Computed values

crystal, method, remark, result
Σ99 (557)[1-10] symmetric tilt grain boundary in diamond-cubic C, r2SCAN, a lower structure may exist, shortest C-C distance 1.46 Å
Σ9 (111)/(-1-15)[1-10] asymmetric tilt grain boundary in rock-salt TaC, r2SCAN, -, shortest C-C distance 1.50 Å; shortest C-Ta distance 2.03 Å; shortest Ta-Ta distance 2.89 Å